First-principles data

Within RPBE, a nanosheet of Hf1 Se1 Te1 is found to have a density of states within about 0.4 eV of the Fermi level of 0.154 states/eV per atom. Within PW91, Ba substituting for La in Ce1 Fe2 La1 Si2 [P4mm] (1 in 4) is found to have a density of states within about 0.4 eV of the Fermi level of 1.405 states/eV per atom. W substituting for Mo in HfZrMo4 [F-43m] (6.25% W) was studied in r²SCAN, where its density of states within about 0.4 eV of the Fermi level equals 0.532 states/eV per atom. Within GGA-PBE, NiO [Fm-3m] (remark: not the ground state) is found to have a density of states within about 0.4 eV of the Fermi level of 0.577 states/eV per atom.